First-principles data

KRhSe2 [R-3m] by DFT (r2SCAN) -> formation energy per atom -0.9 eV atom⁻¹
TaWS3Se [P3m1] by DFT (PBEsol) (remark: doubtful: it includes the strain energy of another functional's geometry) -> formation energy per atom -1.0 eV atom⁻¹
Pd4Cu5 [I4/mmm] by RPA@r2SCAN (remark: doubtful: it includes the strain energy of another functional's geometry) -> formation energy per atom -0.1 eV atom⁻¹
Ti2WRuN4 [P-6m2] by r2SCAN-L -> formation energy per atom -0.8 eV atom⁻¹
LuCoF5 [C2/c] by SOGGA (remark: doubtful: it includes the strain energy of another functional's geometry) -> formation energy per atom -2.9 eV atom⁻¹
CsMg3CdSb3 [Pmm2] by MACE-MPA-0 (machine-learned potential) -> formation energy per atom -0.4 eV atom⁻¹
CrTiCl5 [Immm] by DFT (r2SCAN) -> formation energy per atom -1.5 eV atom⁻¹
Ba4ZrSn2RuO12 [R-3m] by DFT (r2SCAN) -> formation energy per atom -2.7 eV atom⁻¹
IrRuNi4Al6 [I4mm] by DFT (PBEsol) -> formation energy per atom -0.7 eV atom⁻¹
MnCoPt6Ni [Fmm2] by hybrid DFT (HSE06) (remark: doubtful: it includes the strain energy of another functional's geometry) -> formation energy per atom -0.4 eV atom⁻¹
CdSe (cadmium selenide) [P6_3/mmc], relaxed from C2/m by MACE-MPA-0 (machine-learned potential) (remark: doubtful: it includes the strain energy of another functional's geometry) -> formation energy per atom -0.5 eV atom⁻¹ [measured: CdSe (α, P63mc): formation enthalpy = -141.9 kJ/mol, or -0.7353 eV/atom (298.15 K, from vapour pressure at 813-1013 K, Knudsen effusion)]
ZrCoSn [P-62m] by DFT (r2SCAN) -> formation energy per atom -0.4 eV atom⁻¹
Na2HgGeS4 [I-42m] by PET-OMAD-S+D3(BJ) (machine-learned potential) -> formation energy per atom -0.7 eV atom⁻¹
NaBaCdSb [P-43m] by mBEEF (remark: doubtful: it includes the strain energy of another functional's geometry) -> formation energy per atom -0.5 eV atom⁻¹
C6H17PN2O5 [P-1] by DFT (r2SCAN) (remark: doubtful: it includes the strain energy of another functional's geometry) -> formation energy per atom -0.6 eV atom⁻¹
Sr2Ag2SeTeF2 [Cmm2] by DFT (PBEsol) -> formation energy per atom -2.0 eV atom⁻¹